Computed values

LiBiS2 (R-3m)
functional: DFT-r2SCAN
remark: without LO-TO splitting
ω_max(Γ): 268 cm^-1

GeInS3 (P-31m, #162)
functional: DD-r²SCANH with spin-orbit coupling
calculated band-gap energy: 2.27 eV

In4MgRh (Pmma, #51)
functional: DFT-r2SCAN
net magnetic moment μ: 0.00 μB/atom

I2Pd2Se (P4_12_12, #92), temperature: 300
functional: Boltzmann equation in r²SCAN
average lattice thermal conductivity at 300 K (r2SCAN): 0.66 W/m-K
lattice thermal conductivity along the least conductive direction at 300 K (BTE, r2SCAN): 0.63 W/m-K
ratio of κL in the most conductive direction to that in the least conductive at 300 K (Boltzmann transport, r²SCAN): 1.14
⟨Γ/ω⟩ (phonon BTE, r2SCAN, 300 K): 4.39 %
off-diagonal share of the lattice thermal conductivity at 300 K from r2SCAN Boltzmann transport: 21.30 %

Li2S3Si (Cmc2_1, #36)
functional: G0W0@r²SCAN
calculated G₀W₀+SOC gap difference Eg(direct) − Eg(fundamental): 0.21 eV

(001)-oriented AlLa2O4 surface (I4/mmm, #139)
functional: DFT-r2SCAN
E_vac − EF: 2.88 eV

Mn5FeAs4 (P-4m2)
functional: DFT-r2SCAN
average volume per atom: 19.9 Å3/atom

Be5STe4 (I-4, #82)
functional: DFT-r2SCAN
average volume per atom: 20.8 Å3/atom

chalcopyrite magnesium silicon arsenide
functional: r²SCAN+rVV10
shear modulus G: 32 GPa
modulus of elasticity: 82 GPa

Lu2W3O12 (R-3c)
functional: r²SCAN, harmonic
min. optical phonon freq. at Γ (DFT-r2SCAN, neg. if imag.): 29 cm^-1
highest zone-centre mode frequency from r²SCAN, neglecting LO–TO splitting: 1022 cm^-1
ω_min at cell-doubling q-points (r2SCAN, negative if imaginary): 29 cm^-1
phonon ω_min (r2SCAN, negative if imaginary, else 0): 0 cm^-1
highest r2SCAN phonon frequency: 1022 cm^-1
average phonon frequency ⟨ω⟩ calculated with r2SCAN: 364 cm^-1

Ga6LiSi (R-3m, #166)
functional: r²SCAN+rVV10
net magnetic moment μ: 0.00 μB/atom

O7Se3Si2Sm4 (I4_1/amd, #141)
functional: r²SCANh
remark: 4f levels left out
calculated direct gap Eg^dir: 3.41 eV
calculated Eg^SOC: 3.37 eV